rev-vdW-DF2 run on IrCl(CO) on the Al/Ir-terminated (110) surface of IrAl finished: shortest bond from adsorbate Ir to surface Al = 2.41 Å, shortest bond from adsorbate Ir to surface Ir = 2.81 Å, shortest bond from adsorbate Cl to surface Ir = 2.50 Å, Ir-C bond length within the adsorbate = 1.85 Å, C-O bond length within the adsorbate = 1.16 Å, Ir-Cl bond length within the adsorbate = 2.36 Å